Calculated properties

- gas-phase reaction Hf(iBu)Cl3 → HfCl3 + iBu: PBE0-D3(BJ) (remark: not checked against measurements) bond dissociation enthalpy at 298 K 299.9 kJ/mol, reaction entropy at 298 K and 1 bar 190 J/(mol K)
- gas-phase reaction Ga(CH2tBu)Cl2 → GaCl2 + CH2tBu: PBE0-D3(BJ) (remark: not checked against measurements) bond dissociation enthalpy at 298 K 296.6 kJ/mol, reaction entropy at 298 K and 1 bar 196 J/(mol K)
- gas-phase reaction BH3(thf) → BH3 + THF, thf: tetrahydrofuran: ωB97M(2)//PBE0-D3(BJ) (remark: this method missed its lab check) bond dissociation enthalpy at 298 K 89.2 kJ/mol
- gas-phase reaction GaCl(OH)2 → Ga(OH)2 + Cl: PBE0-D3(BJ) (remark: not checked against measurements) bond dissociation enthalpy at 298 K 410.8 kJ/mol, reaction entropy at 298 K and 1 bar 133 J/(mol K)
- gas-phase reaction AuMe3(PH3) → AuMe3 + PH3: PBE0-D3(BJ) (remark: this method missed its lab check) bond dissociation enthalpy at 298 K 121.7 kJ/mol, reaction entropy at 298 K and 1 bar 151 J/(mol K)
- the gas-phase reaction BCl2(NSi2H6) → BCl2 + NSi2H6, NSi2H6: disilylamido: r2SCAN-D4//PBE0-D3(BJ) (remark: not checked against measurements) bond dissociation enthalpy at 298 K 527.1 kJ/mol
- gas-phase reaction ZrHCl3 → ZrCl3 + H: ωB97M-V//PBE0-D3(BJ) (remark: not checked against measurements) bond dissociation enthalpy at 298 K 288.3 kJ/mol, Gibbs energy of reaction at 298 K and 1 bar 255 kJ/mol, Gibbs energy of reaction at 500 K and 1 bar 233 kJ/mol, Gibbs energy of reaction at 700 K and 1 bar 210 kJ/mol
- gas-phase reaction BiBr2 → BiBr + Br: ωB97M-V//PBE0-D3(BJ) (remark: not checked against measurements; spin-orbit coupling is treated only roughly) bond dissociation enthalpy at 298 K 201.6 kJ/mol, Gibbs energy of reaction at 298 K and 1 bar 171 kJ/mol, Gibbs energy of reaction at 500 K and 1 bar 150 kJ/mol, Gibbs energy of reaction at 700 K and 1 bar 128 kJ/mol
- gas-phase reaction AlMe2(NHEt) → AlMe2 + NHEt: CCSD(T)//PBE0-D3(BJ) (remark: not checked against measurements) bond dissociation enthalpy at 298 K 429.7 kJ/mol
- the gas-phase reaction BCl3(SMe2) → BCl3 + Me2S: r2SCAN-D4//PBE0-D3(BJ) (remark: this method missed its lab check) bond dissociation enthalpy at 298 K 67.1 kJ/mol
- gas-phase reaction Si(SiMe3)4 → Si(SiMe3)3 + SiMe3: ωB97M-V//PBE0-D3(BJ) bond dissociation enthalpy at 298 K 333.3 kJ/mol, Gibbs energy of reaction at 298 K and 1 bar 266 kJ/mol, Gibbs energy of reaction at 500 K and 1 bar 220 kJ/mol, Gibbs energy of reaction at 700 K and 1 bar 175 kJ/mol
- the gas-phase reaction Cr(C6H6)(CO)3 → Cr(C6H6)(CO)2 + CO: CCSD(T)//PBE0-D3(BJ) (remark: a ground state's spin is unsure; the program warned about an electronic state) bond dissociation enthalpy at 298 K 208.8 kJ/mol
- gas-phase reaction SeMe(OEt) → SeMe + OEt: CCSD(T)//PBE0-D3(BJ) (remark: not checked against measurements) bond dissociation enthalpy at 298 K 226.2 kJ/mol
- gas-phase reaction P(iBu)3 → P(iBu)2 + iBu: ωB97M(2)//PBE0-D3(BJ) bond dissociation enthalpy at 298 K 306.9 kJ/mol
- gas-phase reaction RhF → Rh + F: CCSD(T)//PBE0-D3(BJ) (remark: not checked against measurements; spin-orbit coupling is treated only roughly; a ground state's spin is unsure; the program warned about an electronic state) bond dissociation enthalpy at 298 K 425.9 kJ/mol
- gas-phase reaction Co(CO)2(NO)(PEt3) → Co(CO)2(NO) + PEt3: r2SCAN-D4//PBE0-D3(BJ) (remark: this method missed its lab check; the functionals disagree widely; the program warned about an electronic state) bond dissociation enthalpy at 298 K 221.5 kJ/mol
- the gas-phase reaction AgCl(thf) → AgCl + THF, thf: tetrahydrofuran: PBE0-D3(BJ) (remark: not checked against measurements) bond dissociation enthalpy at 298 K 91.0 kJ/mol, reaction entropy at 298 K and 1 bar 140 J/(mol K)
- gas-phase reaction WF2 → WF + F: CCSD(T)//PBE0-D3(BJ) (remark: spin-orbit coupling is treated only roughly; a ground state's spin is unsure) bond dissociation enthalpy at 298 K 600.0 kJ/mol
- gas-phase reaction AsMe2(NH2) → AsMe2 + NH2: ωB97M(2)//PBE0-D3(BJ) (remark: not checked against measurements) bond dissociation enthalpy at 298 K 297.2 kJ/mol
- gas-phase reaction InF3(OMe2) → InF3 + Me2O: ωB97M(2)//PBE0-D3(BJ) (remark: this method missed its lab check) bond dissociation enthalpy at 298 K 115.7 kJ/mol
- gas-phase reaction InH2(vinyl) → InH2 + vinyl: CCSD(T)//PBE0-D3(BJ) (remark: not checked against measurements) bond dissociation enthalpy at 298 K 304.8 kJ/mol
- the gas-phase reaction In(SiCl3)Cl2 → InCl2 + SiCl3: ωB97M-V//PBE0-D3(BJ) (remark: not checked against measurements) bond dissociation enthalpy at 298 K 248.6 kJ/mol, Gibbs energy of reaction at 298 K and 1 bar 199 kJ/mol, Gibbs energy of reaction at 500 K and 1 bar 162 kJ/mol, Gibbs energy of reaction at 700 K and 1 bar 125 kJ/mol
- gas-phase reaction CrCl → Cr + Cl: ωB97M(2)//PBE0-D3(BJ) bond dissociation enthalpy at 298 K 381.3 kJ/mol
- gas-phase reaction TeMe(SH) → TeMe + SH: r2SCAN-D4//PBE0-D3(BJ) (remark: not checked against measurements; spin-orbit coupling is treated only roughly) bond dissociation enthalpy at 298 K 216.4 kJ/mol
- gas-phase reaction La(NH2)3 → La(NH2)2 + NH2: CCSD(T)//PBE0-D3(BJ) (remark: not checked against measurements) bond dissociation enthalpy at 298 K 385.1 kJ/mol
- gas-phase reaction ZnMe(SiH3) → Zn(SiH3) + Me: ωB97M(2)//PBE0-D3(BJ) (remark: the same calculation in ωB97M-V missed its lab check) bond dissociation enthalpy at 298 K 304.0 kJ/mol
- gas-phase reaction TiF2Cl2 → TiF2Cl + Cl: CCSD(T)//PBE0-D3(BJ) bond dissociation enthalpy at 298 K 379.4 kJ/mol
- gas-phase reaction AlMe2Et → AlMe2 + Et: PBE0-D3(BJ) (remark: not checked against measurements) bond dissociation enthalpy at 298 K 304.3 kJ/mol, reaction entropy at 298 K and 1 bar 162 J/(mol K)
- gas-phase reaction MgCp2(NH3) → MgCp2 + NH3: PBE0-D3(BJ) (remark: not checked against measurements) bond dissociation enthalpy at 298 K 35.1 kJ/mol, reaction entropy at 298 K and 1 bar 109 J/(mol K)
- the gas-phase reaction ZrMe3 → ZrMe2 + Me: CCSD(T)//PBE0-D3(BJ) (remark: not checked against measurements; a ground state's spin is unsure) bond dissociation enthalpy at 298 K 309.7 kJ/mol
- gas-phase reaction ZnEt2 → ZnEt + Et: ωB97M-V//PBE0-D3(BJ) (remark: this method missed its lab check; may be wrong, to judge by measurements) bond dissociation enthalpy at 298 K 275.3 kJ/mol, Gibbs energy of reaction at 298 K and 1 bar 222 kJ/mol, Gibbs energy of reaction at 500 K and 1 bar 184 kJ/mol, Gibbs energy of reaction at 700 K and 1 bar 147 kJ/mol
- gas-phase reaction HfF → Hf + F: PBE0-D3(BJ) (remark: not checked against measurements; spin-orbit coupling is treated only roughly) bond dissociation enthalpy at 298 K 636.1 kJ/mol, reaction entropy at 298 K and 1 bar 101 J/(mol K)